Computed values

W3Ta2 in P4/mmm, tetragonal
functional: GGA-PBEsol
lowest optical phonon at the zone centre (negative if imaginary): 48.77 cm⁻¹

LuSn2, (001) film, about 8 Å thick, with Y for the outermost Lu
functional: HSE06
work function: 3.8 eV

ordered Sn0.5Ge0.5Se2 in Pc, monoclinic, neutral selenium on the tin site (SeSn), 36-atom cell
functional: GGA-PBEsol
remark: doubtful: it relaxed to a cell whose proportions differ from the given one's by over 8%
calculated widest gap near the Fermi level: 1.006 eV
calculated gap between filled and empty levels: 1.006 eV

ScIn6AlN8 in C2/m, neutral In vacancy (site 2 of 3), 32-atom cell, from the pure elements
functional: MACE-MPA-0 (machine-learned potential)
formation energy: 1.6 eV

Sr3AsSb in Pmmn, orthorhombic, (100) face, 4.7 Å film
functional: PET-OMAD-S+D3(BJ) (machine-learned potential)
surface energy: 0.8 J/m²

chalcopyrite ZnGeAs2 in I-42d, Bi substituting for Ge, 1 in 8
functional: AM05
remark: doubtful: it includes the strain energy of another functional's geometry
substitution energy: 1.2 eV

ordered NaSe0.5S0.5 in P6_3mc, hexagonal
functional: HSE06
formation energy: -0.9 eV per atom

TlHgCl in P4/nmm, tetragonal, (100) face, 10.9 Å film
functional: r2SCAN+SOC
surface energy: 0.2 J/m²

Ga3VTi4 in I4/mcm, tetragonal, (101) face, 11.0 Å film
functional: GGA-PBEsol
calculated band gap: 0.0 eV

ScYLa2O6 in R3, rhombohedral, strontium replacing lanthanum (SrLa) (site 2 of 2), 1 in 6
functional: r²SCAN
substitution energy: 3.9 eV

MnV2Ti in Immm, orthorhombic
functional: GGA-PBEsol
density of states within about 0.2 eV of the Fermi level: 1.036 states/eV per atom
mean Fermi velocity: 3.056 10⁵ m/s
shear modulus (Hill average): 54.04 GPa
Young's modulus (Hill average): 148.5 GPa
Poisson's ratio (Hill average): 0.374
longitudinal speed of sound in a polycrystal: 6.366 km/s

BiHgAs in P3m1, trigonal, (11-20) face, 10.2 Å film
functional: HISS+SOC
remark: doubtful: this k-mesh is coarse for a metal
ionization potential: 4.6 eV